[DFT-LDA] TaS2 (R-3m): average DOS within approximately ±0.4 eV of the Fermi level = 0.466 states/eV per atom
[HSE06 hybrid DFT] CsK2At3 (P-3m1), (10-10) surface, 4.5 Å film: theoretical minimum direct energy gap = 3.312 eV
[r2SCAN+D3(BJ)-ATM] Zr2TiGa2 (P4/mbm): theoretical E_g = 0.0 eV
[HSE06 hybrid DFT] TaTi2Si3 (P2/m) (remark: doubtful: it includes the strain energy of another functional's geometry): E_form = -0.5 eV per atom
[revTPSS] SnGe11 (C222), neutral Ge vacancy (site 5 of 5), 24-atom cell: average DOS within approximately ±0.4 eV of the Fermi level = 0.223 states/eV per atom
[GGA-PBEsol] TiVO4 (I4_1md): theoretical E_g = 0.0 eV
[HSE06 hybrid DFT] Ti2Rh6B (Fm-3m), Zr substituting for Ti, 1 in 8: average DOS within approximately ±0.4 eV of the Fermi level = 0.419 states/eV per atom
[r2SCAN meta-GGA] VCo3Ni3 (P6_3/m), (10-10) facet, 11.4 Å thick film (remark: doubtful): work function Φ = 4.6 eV